transition-state theory on optB88-vdW//r2SCAN+rVV10 (no better than guessing on published processes) gives the initial uptake of bis(ethylcyclopentadienyl)ruthenium after the inhibitor aniline (100 Pa; a full layer wherever it stays) on bare Ru(0001) surface relative to the AlN(0001) surface with NH2 on three quarters of its outermost Al atoms and NH3 on the remainder (precursor at 10 Pa) (remark: r2SCAN+rVV10 missed its lab check on sticking probabilities; first steps on ideal surfaces, not a film's selectivity; this approach missed its lab check on selectivity; uptake on AlN may be too low; uptake on Ru(0001) may be too high) a log10 of the uptake rate ratio of Ru(0001) to AlN at 150 °C of 32.4, a log10 of the uptake rate ratio of Ru(0001) to AlN at 250 °C of 27.1 and a log10 of the uptake rate ratio of Ru(0001) to AlN at 350 °C of 23.4.